DFT results

| crystal | symmetry | case | method | result | experiment |
|---|---|---|---|---|---|
| MgRh2TiO6 | R3 | temperature: 300 | Boltzmann equation in PET-MAD, on a structure that the potential relaxed and DFT didn't | off-diagonal share of the lattice thermal conductivity at 300 K in an MLIP-based BTE calculation 1.82 %; proportion of heat-carrying phonon scattering due to 4-phonon interactions at 300 K (Peierls-Boltzmann equation, machine-learning force field) 3.4 %; phonon mean free path at which the normalized cumulative κL reaches 0.5 (BTE with an MLFF, T = 300 K) 69.6 nm; aa component of the lattice thermal conductivity tensor at 300 K (phonon Boltzmann equation, ML interatomic potential) 14.96 W/mK; b-axis lattice thermal conductivity at 300 K (machine-learned interatomic potential, phonon BTE) 14.96 W/mK; κph ∥ c (300 K, BTE, ML potential) 17.62 W/mK | - |
| GaAsS₃ | Cmc2₁ | - | rev-vdW-DF2 | V/N 22 Å³ per atom | - |
| wurtzite aluminum antimonide | - | - | DD-RSH-CAM with spin-orbit coupling | computed Eg 1.5 eV | AlSb (phase not stated): band gap = 1.6 eV (indirect, approximate absorption edge, optical absorption) |
| TiRu₂Be | Fm3̄m | - | r2SCAN | shear modulus μ 73 GPa; elastic modulus (E) 196 GPa | - |
| YCdScO₄ | Pnma | - | r2SCAN | E_f -3.1 eV/atom | - |
| BaMn2As2 | I4/mmm | - | HSE06 | computed minimum direct energy gap 1.33 eV | - |
| FeCo₂Be | P4/mmm | - | r2SCAN | shear modulus μ 113 GPa; elastic modulus (E) 282 GPa | - |
| BeAl₂S₄ | I4̄ | - | r2SCAN | mass density 2.37 g/cm3; decomposition energy ΔEd (compound minus competing phases) 8 meV/atom; cohesive energy (E_coh) 4.50 eV/atom | - |